## clean NiSi(010) (Pnma setting, b the shortest axis), surface Si atom (bonded to 4 Ni and Si, and to Si of the adsorbate; 0.1 Å above the adsorbate-free surface's top heavy atom) beside reacted SiMeCl3 (split into CH3Cl2Si (on Ni and Si) and Cl (on Si)), coverage 0.89 × 10¹⁴ cm⁻²
r2SCAN ΔSCF on r2SCAN+rVV10 geometries results
remark: its lab check passed, but had no case like this; the thin slab distorts; the surface is metastable, as it has a lower form; other products may be lower
Si 2p3/2 binding energy (referenced to the Fermi level, calibrated to one measured line): 99.15 eV
Si 2p3/2 core-level shift with respect to the substrate line: -0.41 eV
initial-state component of the Si 2p3/2 binding energy shift with respect to the substrate line: -0.44 eV
final-state (screening) contribution to the Si 2p3/2 binding energy shift from the substrate line: 0.03 eV

## bare Si(100) slab with p(2×2) dimer buckling, surface Si atom (bonded to 3 Si, and to C of the adsorbate; 0.4 Å below the adsorbate-free surface's top heavy atom) beside intact adsorbed EtCOOH, coverage 0.85 × 10¹⁴ cm⁻²
PBEsol ΔSCF on r2SCAN+rVV10 geometries results
binding energy E_b of the silicon 2p3/2 level with respect to the vacuum level of the surface without adsorbates (calibrated to one measured line): 104.23 eV
Si 2p3/2 core-level shift with respect to the substrate line: -0.11 eV

## CH3-terminated amorphous SiO2 (4.1 Si-CH3 nm⁻²), surface Si atom (bonded to 3 O, and to Cl of the adsorbate; 1.2 Å below the adsorbate-free surface's top heavy atom) beside reacted Cl2 (split into CH3Cl (with CH3 from the slab, with no bond to the surface) and Cl (on Si)), coverage 0.69 × 10¹⁴ cm⁻²
PBEsol ΔSCF on r2SCAN+rVV10 geometries results
remark: its lab check passed, but had no case like this; one small patch, and a learned potential made the glass; other products may be lower
binding energy E_b of the silicon 2p3/2 level with respect to the vacuum level of the surface without adsorbates (calibrated to one measured line): 108.10 eV
Si 2p3/2 core-level shift with respect to the substrate line: 0.27 eV

## β-Si3N4(10-10) termination carrying 4.5 NH2 + 4.5 NH per nm², Si atom (in C3H9Si; bonded to 3 C, and to N of the surface) of the adsorbed product of the step N-H* + SiMe3(NMe2) → N-SiMe3* + HNMe2, coverage 0.76 × 10¹⁴ cm⁻²
r2SCAN ΔSCF on r2SCAN+rVV10 geometries results
remark: its lab check passed, but had no case like this; the product may have lower forms
binding energy E_b of the silicon 2p3/2 level with respect to the vacuum level of the surface without adsorbates (calibrated to one measured line): 105.06 eV
Si 2p3/2 core-level shift with respect to the substrate line: -0.51 eV
initial-state component of the Si 2p3/2 binding energy shift with respect to the substrate line: -0.78 eV
final-state (screening) contribution to the Si 2p3/2 binding energy shift from the substrate line: 0.27 eV

## clean Si-Co-Si trilayer-terminated CoSi2(111), surface Si atom (bonded to 3 Co and 2 Si, and to N of the adsorbate; level with the adsorbate-free surface's top heavy atom; one of 2 alike) beside reacted Sn(NMe2)4 (split into C6H18N3Sn (on Co and Si) and C2H6N (on Si)), coverage 0.91 × 10¹⁴ cm⁻²
r2SCAN ΔSCF on r2SCAN+rVV10 geometries results
remark: its lab check passed, but had no case like this; other products may be lower
Si 2p3/2 binding energy (referenced to the Fermi level, calibrated to one measured line): 99.42 eV
Si 2p3/2 core-level shift with respect to the substrate line: 0.03 eV
initial-state component of the Si 2p3/2 binding energy shift with respect to the substrate line: 0.05 eV
final-state (screening) contribution to the Si 2p3/2 binding energy shift from the substrate line: -0.02 eV